Calculated properties

| Formula | Symmetry | Case | Method | Remark | Result |
|---|---|---|---|---|---|
| methylated amorphous SiO2 (a model of SiOCH), with 2.8 Si-CH3 and 1.4 OH per nm² | - | reaction O-H* + Ru(dmbd)(CO)3 → O-Ru(CO)3(dmbd·H)* (Ru(dmbd)(CO)3 = tricarbonyl(2,3-dimethylbutadiene)ruthenium) at a full inhibitor layer of bis(dimethylamino)dimethylsilane (bound by SiMe2(NMe2)2 + H* → SiC4H12N* + C2H7N; 0.7 per nm²), 1.45 nm² cell | optB88-vdW//r²SCAN+rVV10 | not checked against measurements; one patch of a glass that a learned potential made; the slab may have a lower form | transition-state energy referenced to the reactants at infinite separation 2.38 eV; activation barrier from the adsorbed state 3.21 eV; shift of the transition-state energy by the inhibitor, inhibited less uninhibited surface, each at its best site 2.09 eV; energy of the adsorbed products relative to the separated reactants 1.64 eV |
| porous OSG (SiCOH) network of composition Si27C18O45H54 with three Si atoms for every two methyl groups | - | reaction Si-CH3 + HF → Si-F + CH4 of one molecule with one Si-CH3 bond, attack on Si bonded to 3 O and 1 C, cleaving one 1.84 Å bond to C that carries 3 H and 1 Si, at 109°, 111° and 113° to that bond, site chosen for low product energy | r²SCAN on r²SCAN+rVV10 geometries | not checked against measurements; the glass is a bond-switching model | energy of the pre-reaction complex relative to the gas-phase molecule and the bare glass -0.08 eV |
| α-Al2O3(0001) slab with a fluorinated surface holding 10.2 F per nm² | - | reaction Al(OCH3)2* + F* + CH3OH(g) → Al(OCH3)3* + HF(g) at a top Al atom (originally bonded to 3 F and 3 O), surface: rebuilt, cell area: 1.37 nm² | RPBE//r²SCAN+rVV10 | not checked against measurements; the starting site has a lower form; the surface has many rebuilt forms, and lower ones may exist | energy change on ligand uptake 0.36 eV |
| pristine Mo(110) compared to a-SiO2 with a surface OH density of 4.1 per nm² | - | initial uptake of bis(2,4-dimethylpentadienyl)ruthenium with no inhibitor, under 10 Pa of precursor | transition-state theory on r²SCAN+rVV10 (no better than guessing on published processes) | this method missed its lab check on sticking probabilities; first steps on ideal surfaces, not a film's selectivity; one patch of a glass that a learned potential made; the slab has a lower form; this approach missed its lab check on selectivity; uptake on Mo(110) may be too high; uptake on SiO2 is rough | log10 of the uptake rate ratio of Mo(110) to SiO2 at 150 °C 9.6; log10 of the uptake rate ratio of Mo(110) to SiO2 at 250 °C 7.8; log10 of the uptake rate ratio of Mo(110) to SiO2 at 350 °C 7.3 |
| TS for the homogeneous vapor-phase exchange of ligands that converts WF6 and BCl3 into WClF5 and BCl2F | - | reaction step 2 of 2 on the singlet potential energy surface | ωB97X-D3(BJ) | - | r(W–F) of the scissile bond 2.36 Å; Mayer bond order for the tungsten–fluorine bond that undergoes cleavage in the reaction 0.22; r(B–Cl) of the scissile bond 2.24 Å; Mayer bond order for the boron–chlorine bond that undergoes cleavage in the reaction 0.48; r(W–Cl) for the bond made in the reaction 2.43 Å; Mayer bond order (MBO) of the W–Cl bond created during the reaction 0.80 |
| formation of HCOO* and H* from HCOOH* on the Mo(110) slab with Cp preadsorbed at a surface density of 2.3 nm⁻² | - | periodic surface cell of 1.75 square nanometres | optB88-vdW//rev-vdW-DF2 | the same calculation in rev-vdW-DF2 missed its lab check on clean surfaces' barriers; the clean surface's cell may differ in width | ΔEa,app (covered − clean), with gas-phase reference states -0.07 eV |
| bare (110)-oriented tungsten surface | - | S atom (bonded to 4 W of the surface) of reacted H2S (split into S (on W) and 2 × H (on W)), areal coverage of 0.88 per square nanometer | RPBE ΔSCF on r²SCAN+rVV10 geometries | not checked against measurements; other products may be lower | ΔEB(S 2p3/2) relative to S bound to 2 H in H2S(g), with the adsorbate-free work function φ added to the Fermi-referenced EB -3.58 eV |
| a-In–Ga–Zn–O with cation ratio In:Ga:Zn = 2:1:1 | - | In atom (bonded to 6 O; 2.62 Å from the defect) at interstitial H (charge +1; as a hydroxyl; nearest metals In at 2.6 Å, In at 2.7 Å, In at 2.7 Å, Zn at 2.8 Å and Ga at 3.2 Å) | DFT-r2SCAN | such values missed their lab check, which had only other elements; a learned potential made the glass | ¹¹⁵In nuclear quadrupole coupling constant (C_Q) 143 MHz; η (EFG) 0.80 |
| CH2CHCHCO* dissociation into CH2CHCH* and CO* on Ir(211) | - | - | RPBE//rev-vdW-DF2 | not checked against measurements | energy of reaction with all species adsorbed separately -1.14 eV |
| In,Ta-codoped polar orthorhombic HfO2 (Pca2₁) with 6.25% In and 6.25% Ta on the cation sites | - | unstressed, one Hf28In2Ta2O64 special quasi-random structure, single-domain, long axis labelled 1, positive 3 along the polarization relative to the fluorite parent phase | DFT-HSE06 | not checked against measurements | piezo coefficient d33 -1.7 pm/V; piezo coefficient d31 -5.5 pm/V; piezo coefficient d32 -1.1 pm/V; piezo coefficient d15 -4.1 pm/V; piezo coefficient d24 5.5 pm/V; effective d33,f of a film clamped by its substrate, along c -3.39 pm/V |
| low-density amorphous InGaZnO4 (4.75 g/cm³) | - | O atom (bonded to 3 In and 1 Ga; 2.47 Å from the defect) at interstitial H (charge -1; as H on metal; nearest metals In at 1.9 Å, Zn at 1.9 Å, In at 2.3 Å, Ga at 3.1 Å and In at 3.3 Å) | DFT-r2SCAN | not checked against measurements; a learned potential made the glass; usually not the lowest form at this charge; includes a lasting rearrangement of the glass; without the cell's charged background, about 0.2 eV higher per unit of positive charge; with the core hole its sign may differ | initial-state O 1s core-level binding energy shift relative to the O average in the defect-free film 0.02 eV; initial-state O 1s core-level binding energy shift relative to the same atom in the defect-free structure 0.03 eV |
| the gas-phase reaction [VPh4]2 → 2 VPh4 | - | - | r²SCAN-D4//PBE0-D3(BJ) | not checked against measurements; a ground state's spin is unsure; the dimer is a loose pair | dissociation enthalpy at 298 K 58.1 kJ mol⁻¹ |
| t-Hf0.5Zr0.5O2:La (P42/nmc) with 6.25% La on the cation sublattice and 1.56% charge-compensating V_O on the O sublattice | - | in-plane lattice fixed to the polar phase's (111) plane at +1% biaxial strain, most stable orientation of this phase, one Hf15Zr15La2O63 special quasirandom structure | DFT (LDA) | not checked against measurements; the tetragonal cell is distorted, and is tetragonal only on average | minimum pseudocubic lattice parameter 5.069 Å; intermediate pseudocubic lattice parameter 5.087 Å; longest pseudocubic lattice parameter 5.171 Å |
| surface step C2H5* + O* → C2H4* + OH* on the (10-15) face of ruthenium | - | - | harmonic transition-state theory on RPBE//rev-vdW-DF2 | - | log10 of the forward rate constant in s⁻¹ at 200 °C, per site at unit coverages 0.3; log10 of the forward rate constant in s⁻¹ at 300 °C, per site at unit coverages 2.6; log10 of the forward rate constant in s⁻¹ at 400 °C, per site at unit coverages 4.2; log10 of the reverse rate constant in s⁻¹ at 300 °C, per site at unit coverages 1.2 |
| a-In–Ga–Zn–O with cation ratio In:Ga:Zn = 1:2:1 | - | Ga atom (bonded to 5 O at 1.85 to 2.10 Å), quenched structure 2, no defects | LAK on r²SCAN geometries | such values missed their lab check; a learned potential made the glass | quadrupole interaction constant C_Q of the ⁷¹Ga nucleus -21.6 MHz |
| Cu | Fm-3m | Ti on Cu's site next to a vacancy of Cu, in the lowest form on its migration path | DFT-PBEsol | a rival form or path lies close; this method missed its lab check | relaxation volume 0.2 Å3 |
| In atom dissolved interstitially in amorphous Al3O3N | - | electron chemical potential at midgap | PBEsol on r²SCAN geometries | not checked against measurements; a learned potential made the glass | charge state with the lowest formation energy 1 e |
| β-Si3N4(0001) with 6.0 OH/nm² and 6.0 NH/nm² | - | reaction C4H12NOSi* + H* → C4H13NOSi at a full inhibitor layer of bis(dimethylamino)dimethylsilane (bound by SiMe2(NMe2)2 + H* → SiC4H12N* + C2H7N; 2.0 per nm²), 1.50 nm² periodic slab model | transition-state theory on ωB97M-V//r²SCAN+rVV10 | r2SCAN+rVV10 missed its lab check on layers' densities and losses; the adsorbed product is no minimum; the product isn't quite the equation's; the products lie above the transition state; the slab has a lower form | log10 of the net rate per site in s⁻¹ at 150 °C, ignoring competing reactions -34.0; log10 of the net rate per site in s⁻¹ at 250 °C, ignoring competing reactions -23.7; log10 of the net rate per site in s⁻¹ at 350 °C, ignoring competing reactions -16.7; log10 of the net rate per site in s⁻¹ at 450 °C, ignoring competing reactions -11.6 |
| wurtzite GaN | P63mc | interstitial N next to interstitial N, charge +1, spin 1/2, about C1 symmetry, nucleus: Ga with 4 N at 1.93 to 1.95 Å, 2.85 Å from the atom with the most spin | DD-PBE0 on HSE06 geometries | the isotropic part lacks core polarization | isotropic hyperfine parameter a(⁶⁹Ga) 88.7 MHz; b(⁶⁹Ga) (axial hf term, A∥ = a + 2b) 6.78 MHz |
| the second transition state in the aqueous cleavage of the Si-N bond of Si(OH)3-NHSi(CH3)3 (a cluster model of SiCN) by OH⁻ | - | 3 further explicit waters, etchant at 1 mol/L, associative path; at this point: H transfer | ωB97M-V/SMD//B3LYP-D4 | - | Si(central)–N(leaving) Wiberg index 0.53; IAO charge on the central Si atom 1.82 e; IAO atomic charge on the departing N atom -1.05 e |
| reaction Ta(NH3)* → Ta* + NH3* on N-terminated ε-TaN(10-11) | - | - | r²SCAN+rVV10//rev-vdW-DF2 | the same calculation in rev-vdW-DF2 missed its lab check | forward activation barrier from the adsorbed reactant 1.20 eV |
| amorphous In-Ga-Zn oxide (In:Ga:Zn = 1:1:2) | - | Ga atom (bonded to 4 O; 3.74 Å from the defect) at interstitial H (charge -1; as H on metal; nearest metals Ga at 1.6 Å, Zn at 2.1 Å, Ga at 2.6 Å, Zn at 2.7 Å and Ga at 3.1 Å) | DFT-r2SCAN | such values missed their lab check; a learned potential made the glass; usually not the lowest form at this charge | quadrupole interaction constant C_Q of the ⁷¹Ga nucleus 14.0 MHz; η (EFG) 0.71 |
| reaction GaCl2(NC4H8)(g) → GaCl2(g) + NC4H8(g) | - | ligand: pyrrolidino | B2GP-PLYP-D3(BJ)//ωB97X-D3(BJ) | not checked against measurements | BDE at 0 K 3.20 eV |
| gas-phase reaction Sn(NMe2)4 + NH3 → Sn(NH2)(NMe2)3 + HNMe2 | - | - | CCSD(T)//PBE0-D3(BJ) | not checked against measurements; the barrier from the reactants' complex may be much higher | one-step enthalpic barrier at 298 K, measured from the isolated reactants 39.0 kJ mol⁻¹ |